We ran HSE06@PBE on GeSiN$_2$O in #8 (under uniaxial strain of -0.5% in the [100] direction) and found that its theoretical band gap is 4.94 eV.

When cubic Laves phase Ir$_2$Th is calculated with DFT-PBEsol, the theoretical band gap is 0.00 eV. When Ir2Th (Fd-3m) is measured, the band gap is 0 eV (a metal, no gap).

When Sn$_2$CuAg$_5$ in #25 (-2% (100) biaxial strain) is calculated with DFT-r2SCAN, the theoretical band gap is 0.00 eV.

When VN in #194 is calculated with RPBE, the theoretical band gap is 0.00 eV. In experiments on VN (NaCl type, Fm-3m), the band gap is 0 eV (a metal, no gap).

When a sheet of Sn2PtSSe5 (+4.5% biaxial strain in its plane) is calculated with DFT-PBE, the theoretical band gap is 1.20 eV.

When ScRbK$_2$Cl$_6$ in #225 is calculated with DFT-PBEsol, the theoretical band gap is 4.13 eV.

When Ni$_2$CoMn in #47 (+0.5% (010) biaxial strain) is calculated with DFT-PBEsol, the theoretical band gap is 0.00 eV.

We ran HSE06@PBE on CaI$_2$ in #58 (under uniaxial strain of +0.8% in the [010] direction) and found that its theoretical band gap is 4.60 eV. Measurements on unstrained CaI2 (P-3m1) find a band gap of 6.0 eV.

When MnBi2Se2Te2 in R3m (+1% biaxial strain in the (0001) plane) is calculated with DFT-PBE, the theoretical band gap is 0.55 eV.

We ran DFT-r2SCAN on Zr$_2$CN in #164 and found that its theoretical band gap is 0.00 eV.

When hexagonal Li$_3$P (+2% (0001) biaxial strain) is calculated with HSE03, the theoretical band gap is 1.25 eV.

When an isolated sheet of In$_6$GeSSe$_4$ is calculated with DFT-HSE06 (remark: doubtful: a label or description may not fit the structure that was computed), the theoretical band gap is 0.00 eV.

We ran rSCAN on CoP2O6 in P42/mnm and found that its theoretical band gap is 1.28 eV.

When CdSnO2 in P4/nmm is calculated with DFT-HSE06, the theoretical band gap is 1.55 eV.

We ran GW (G₀W₀@PBE) on Al$_2$Ga$_2$PAs$_3$ in #115 (-1% (001) biaxial strain) and found that its theoretical band gap is 1.64 eV.

We ran DFT-PBE on Ti$_2$WNbO$_8$ in #44 (under uniaxial strain of +2% in the [010] direction) and found that its theoretical band gap is 0.00 eV.